Simulation summary

triclinic In3Ga3AlAs7 (No. 1), neutral As on the Ga site (As_Ga) (site 2 of 3), 28-atom cell, from the pure elements
functional: DFT (PBEsol)
defect formation energy: 1.9 eV

triclinic Hf5Ta2C7 (No. 2), neutral C-site vacancy (V_C) (next to 3 Hf and 3 Ta), 28-atom cell, from the pure elements
functional: DFT (r2SCAN)
defect formation energy: 1.5 eV

triclinic CuAl7 (No. 1), neutral Cu on the Al site (Cu_Al) (next to 12 Al), 32-atom cell, Al-rich
functional: hybrid DFT (HSE06)
remark: doubtful: it includes the strain energy of another functional's geometry
defect formation energy: -0.2 eV

Sr2Zn3Ga5 (P-4m2), neutral Zn vacancy (4-fold site), 30-atom cell, from the pure elements
functional: DFT (PBEsol)
defect formation energy: 1.0 eV

orthorhombic Mg2PbSnSe4 (No. 25), neutral Se-site vacancy (V_Se) (site 1 of 4), 32-atom cell, from the pure elements
functional: PET-OMat-S (machine-learned potential)
defect formation energy: 2.7 eV

tetragonal La2Ir4CuSi3 (No. 115), neutral Si-site vacancy (V_Si) (4-fold site), 30-atom cell, from the pure elements
functional: PET-OMat-S (machine-learned potential)
defect formation energy: 2.2 eV

orthorhombic Hf3GaN (No. 63), neutral Hf interstitial (Hf_i), 30-atom cell, from the pure elements
functional: DFT (PBEsol)
defect formation energy: 6.1 eV

Zr3RuZn2 (P-3m1), neutral Zn-on-Ru antisite, 36-atom cell, from the pure elements
functional: DFT (PBEsol)
defect formation energy: 0.3 eV